First-principles data

Formula  Symmetry  Functional  Long-wave birefringence by independent particles  Long-wave refractive index by independent particles  measured
Li₂TiTeO₆  Pnn2  r2SCAN with independent particles and HSE06's gap, at long wavelengths  0.106  1.97  -
chalcopyrite CuAlS2  I-42d  r2SCAN with independent particles and HSE06's gap, at long wavelengths  0.023  2.35  refractive index 2.4 (chalcopyrite)